Simulation summary

* C-type yttrium oxide, Al-on-Y substitution, charge +2, spin 1, on the Y site with 6 O at a mean 2.28 Å, about C2 symmetry, nucleus: Y with 6 O at 2.21 to 2.37 Å, 2.32 Å from the atom with the most spin, mean of 2 alike: DD-PBE0 on HSE06 geometries (remark: the isotropic part lacks core polarization) isotropic ⁸⁹Y hyperfine coupling a 2.97 MHz, axial ⁸⁹Y hyperfine coupling b (A∥ = a + 2b) -0.06 MHz